Calculated properties

r²SCAN predicts that UOs (P63/mmc) has a density ρ of 18.43 g/cm3, an energy above the convex hull of competing phases of 48 meV atom⁻¹, a cohesive energy of the solid of 6.95 eV/atom and a N(E_F) of 1.12 per eV per atom.
r2SCAN+rVV10 gives CsRb4Br5 (I4/mmm) an atomic volume of 42 Å³/atom.